First-principles data

formula  system  method  remark  segregation energy from a substitutional site in bulk Rh (negative if bound) [eV]
Ru at the Σ9 symmetric tilt grain boundary with [1-10] tilt axis and (114) habit plane in fcc Rh  solute swapped for a Rh atom 1.1 Å from the plane of the boundary, one per 1.23 nm² of boundary area  r²SCAN  this method missed its lab check  -0.06